Calculated properties

Within harmonic transition-state theory on optB88-vdW//rev-vdW-DF2, the step in which adsorbed AlH(CH3)2Cl and adsorbed Rh(CO)2 react to give adsorbed Al(CH3)2Cl and adsorbed RhH(CO)2 on Al/Rh-terminated RhAl(110) (remark: the same calculation in rev-vdW-DF2 missed its lab check on barriers; a bond is so stretched that an adsorbate may be little more than its pieces; the saddle has no imaginary mode on a rigid slab; the barrier may be far too high, as the path may not begin at the reactant's lowest pose) is found to have a log10 of the forward rate constant in s⁻¹ (200 °C, per site at unit coverages) of 3.3, a log10 of the forward rate constant in s⁻¹ (300 °C, per site at unit coverages) of 4.9 and a log10 of the forward rate constant in s⁻¹ (400 °C, per site at unit coverages) of 6.0.
IrH(PF3)4* + H* → Ir(PF3)4* + H2* on IrAl(110) (Al/Ir termination) was studied in harmonic transition-state theory on r²SCAN+rVV10//rev-vdW-DF2 (remark: the same calculation in rev-vdW-DF2 missed its lab check on barriers; only an estimate, as no saddle converged), where its log10 of the forward rate constant in s⁻¹ (200 °C, per site at unit coverages) equals -11.5, its log10 of the forward rate constant in s⁻¹ (300 °C, per site at unit coverages) equals -7.5, its log10 of the forward rate constant in s⁻¹ (400 °C, per site at unit coverages) equals -4.7 and its log10 of the backward rate constant in s⁻¹ (300 °C, per site at unit coverages) equals -10.4.